DFT results

formula  space group  functional  formation enthalpy [eV atom⁻¹]
K2Pb2Ge2O7  P-3, No. 147  DFT-r2SCAN  -1.75